Calculated properties

Within rev-vdW-DF2, the elementary step BN(C(CH3)(NCH3))(CH3)* → B* + Me-amd* over Ir(111) (Me-amd: N,N'-dimethylacetamidinate) (remark: this method missed its lab check) is found to have an activation barrier from the adsorbed reactant of 1.44 eV.
dissociation of adsorbed C2H5 into CH3CH* and H* on Si-terminated CoSi2(111) was studied in optB88-vdW//rev-vdW-DF2 (remark: the same calculation in rev-vdW-DF2 missed its lab check), where its activation barrier from the adsorbed reactant equals 0.76 eV.
Within rev-vdW-DF2, Al(CH3CH(CH2)CH3)2Cl* → Al(CH3CH(CH2)CH3)2* + Cl* on the Al-terminated γ-TiAl(110) surface (remark: this method missed its lab check) is found to have an activation barrier from the adsorbed reactant of 0.18 eV and an energy of the transition state relative to the gas-phase reactant of -1.35 eV.
decomposition of adsorbed Ti(HCl)(NH2)Cl3 to adsorbed Ti(NH2)Cl3 and adsorbed HCl on N/Ti-terminated TiN(100) was studied in rev-vdW-DF2 (remark: this method missed its lab check; freeing the products takes more than this barrier; only an estimate, as no saddle converged; a reactant or product has no intact minimum), where its activation barrier from the adsorbed reactant equals 0.08 eV.
Within optB88-vdW//rev-vdW-DF2, Mo(NH)F4* → MoF4* + NH* on the Mo/N-terminated β-Mo2N(001) surface (remark: the same calculation in rev-vdW-DF2 missed its lab check) is found to have an activation barrier from the adsorbed reactant of 1.49 eV.
breakdown of OC(O)C(O)CC(O)O already adsorbed on copper (111) into CC(O)C(O)O* and CO2* was studied in optB88-vdW//rev-vdW-DF2 (remark: the same calculation in rev-vdW-DF2 missed its lab check), where its activation barrier from the adsorbed reactant equals 0.69 eV.
Within optB88-vdW//rev-vdW-DF2, the reaction dmpd* → CH3C(CH)CHC(CH2)CH3* + H* on Ru(10-15) (dmpd: 2,4-dimethylpentadienyl) (remark: the same calculation in rev-vdW-DF2 missed its lab check) is found to have an activation barrier from the adsorbed reactant of 0.83 eV.
the decomposition of adsorbed cyclo[CH(SiCl)CHCHCHCH] to adsorbed cyclo[CH(Si)CHCHCHCH] and adsorbed Cl on Si-terminated PtSi(011) (cell axes b < a < c) was studied in r2SCAN+rVV10//rev-vdW-DF2 (remark: the same calculation in rev-vdW-DF2 missed its lab check; only an estimate, as no saddle converged), where its activation barrier from the adsorbed reactant equals 0.56 eV.
the transfer of the cyclo[CCHCHCHCH] ligand from adsorbed Rh(cyclo[CCHCHCHCH])(CO)2 to the Al/Rh-terminated RhAl(110) surface to leave adsorbed Rh(CO)2 was studied in r2SCAN+rVV10//rev-vdW-DF2 (remark: the same calculation in rev-vdW-DF2 missed its lab check; the barrier may be too low, as DFT didn't follow the whole path), where its activation barrier from the adsorbed reactant equals 1.45 eV.
Within optB88-vdW//rev-vdW-DF2, decomposition of surface-bound cyclo[CH(SiCl)CHCHCHCH] to surface cyclopentadienyl and surface SiCl on NiSi(111) terminated by both Ni and Si (remark: the same calculation in rev-vdW-DF2 missed its lab check; the saddle has no imaginary mode on a rigid slab) is found to have an activation barrier from the adsorbed reactant of 0.56 eV.
the reaction Al(N(CH3)2)(CH3)2* → Al(N(CH3)2)(CH3)* + CH3* on Mo(321) was studied in RPBE//rev-vdW-DF2, where its activation barrier from the adsorbed reactant equals 0.04 eV and its energy of the transition state relative to the gas-phase reactant equals -1.46 eV.
Within rev-vdW-DF2, the detachment of one carbon atom from a C4* star to form CCC* and C* on RuAl(100) with Al termination (star-C4: three bare carbon atoms around a fourth) (remark: this method missed its lab check) is found to have an activation barrier from the adsorbed reactant of 0.37 eV.
the surface reaction SiH2Cl_ads → SiHCl_ads + H_ads on single-crystal Ni(111) was studied in r2SCAN+rVV10//rev-vdW-DF2 (remark: the same calculation in rev-vdW-DF2 missed its lab check), where its activation barrier from the adsorbed reactant equals 0.15 eV.
*AlHCl → *AlCl + *H on the Al/Sc-terminated Al3Sc(111) facet was studied in RPBE//rev-vdW-DF2, where its activation barrier from the adsorbed reactant equals 0.35 eV.
Within r2SCAN+rVV10//rev-vdW-DF2, dissociation of adsorbed CH3CH(CH3)NCHC into CH3C(CH3)NCHC* and H* on Si-terminated NiSi2(111) (remark: the same calculation in rev-vdW-DF2 missed its lab check) is found to have an activation barrier from the adsorbed reactant of 1.34 eV.
Within r2SCAN+rVV10//rev-vdW-DF2, the reaction Ta(N(CH3)2)2N* → Ta(N(CH3)2)N* + N(CH3)2* on N-terminated ε-TaN(10-11) (remark: the same calculation in rev-vdW-DF2 missed its lab check) is found to have an activation barrier from the adsorbed reactant of 1.14 eV.
dissociation of adsorbed AlH2F into AlHF* and H* on Al-terminated Al3Ta(110) was studied in optB88-vdW//rev-vdW-DF2 (remark: the same calculation in rev-vdW-DF2 missed its lab check; the top lies below the separated reactants or products), where its activation barrier from the adsorbed reactant equals 0.50 eV and its energy of the transition state relative to the gas-phase reactant equals -1.49 eV.
Within optB88-vdW//rev-vdW-DF2, the reaction SiF(CH3)3* → Si(CH3)3* + F* on W(110) (remark: the same calculation in rev-vdW-DF2 missed its lab check) is found to have an activation barrier from the adsorbed reactant of 0.79 eV and an energy of the transition state relative to the gas-phase reactant of 0.15 eV.
the reaction CH3NCH2* → CH3NCH* + H* on Si-terminated hexagonal MoSi2(10-11) was studied in r2SCAN+rVV10//rev-vdW-DF2 (remark: the same calculation in rev-vdW-DF2 missed its lab check), where its activation barrier from the adsorbed reactant equals 0.99 eV and its energy of the transition state relative to the gas-phase reactant equals -1.23 eV.
Within RPBE//rev-vdW-DF2, the reaction CH3CH2CH* → CH3CH2C* + H* on Si-terminated C49-TiSi2(021) (axes a < c < b) is found to have an activation barrier from the adsorbed reactant of 0.80 eV.
Within rev-vdW-DF2, the reaction cyclo[CCHCHCHCH]* → CHCHCHCHC* on Rh(111) (remark: this method missed its lab check) is found to have an activation barrier from the adsorbed reactant of 0.85 eV.
Al(C2H5)2(ads) → Al(C2H5)(ads) + C2H5(ads) on Al-terminated theta-CuAl2(001) was studied in optB88-vdW//rev-vdW-DF2 (remark: the same calculation in rev-vdW-DF2 missed its lab check), where its activation barrier from the adsorbed reactant equals 0.06 eV.
Within optB88-vdW//rev-vdW-DF2, the reaction AlH2(Me-amd)* → AlH(Me-amd)* + H* on Al/Co-terminated CoAl(110) (Me-amd: N,N'-dimethylacetamidinate) (remark: the same calculation in rev-vdW-DF2 missed its lab check) is found to have an activation barrier from the adsorbed reactant of 0.04 eV and an energy of the transition state relative to the gas-phase reactant of -3.54 eV.
Within RPBE//rev-vdW-DF2, SiIN(CH3)2(a) → N(CH3)2(a) + SiI(a) at the Si-terminated Mo3Si(110) surface is found to have an activation barrier from the adsorbed reactant of 0.62 eV.
the decomposition of adsorbed SiBrCl3 to adsorbed SiBrCl2 and adsorbed Cl on silicon-terminated TiSi(210) (indexed with b < c < a) was studied in rev-vdW-DF2 (remark: this method missed its lab check), where its activation barrier from the adsorbed reactant equals 0.40 eV and its energy of the transition state relative to the gas-phase reactant equals -0.27 eV.
Within RPBE//rev-vdW-DF2, the reaction CHNH2* → CNH2* + H* on Si-terminated IrSi(011) (axes b < a < c) is found to have an activation barrier from the adsorbed reactant of 1.11 eV.
SiH3N(C(CH3)(NCH3))(CH3)* → Me-amd* + SiH3* on the Co/Si-terminated CoSi(100) surface (Me-amd: N,N'-dimethylacetamidinate) was studied in r2SCAN+rVV10//rev-vdW-DF2 (remark: the same calculation in rev-vdW-DF2 missed its lab check; it probably has a faster way to split; only an estimate, as no saddle converged; the slab's lower magnetic state isn't used), where its activation barrier from the adsorbed reactant equals 0.12 eV and its energy of the transition state relative to the gas-phase reactant equals -2.95 eV.
Within r2SCAN+rVV10//rev-vdW-DF2, *AlH2I → *AlHI + *H on the Al/Ni-terminated NiAl(110) facet (remark: the same calculation in rev-vdW-DF2 missed its lab check; the top lies below the separated reactants or products) is found to have an activation barrier from the adsorbed reactant of -0.03 eV and an energy of the transition state relative to the gas-phase reactant of -2.51 eV.
Within RPBE//rev-vdW-DF2, dissociation of adsorbed SiH2Cl2 into SiH2Cl* and Cl* on Si-terminated TaSi2(10-12) is found to have an activation barrier from the adsorbed reactant of 0.25 eV and an energy of the transition state relative to the gas-phase reactant of 0.28 eV.
Within r2SCAN+rVV10//rev-vdW-DF2, the reaction SiH2F* → SiHF* + H* on Si-terminated NbSi2(10-12) (remark: the same calculation in rev-vdW-DF2 missed its lab check; further bonds break past the saddle) is found to have an activation barrier from the adsorbed reactant of 0.14 eV.
Within optB88-vdW//rev-vdW-DF2, *CHC → *C2 + *H on the Hf/N-terminated HfN(100) facet (remark: the same calculation in rev-vdW-DF2 missed its lab check; the program warned about an electronic state) is found to have an activation barrier from the adsorbed reactant of 1.52 eV.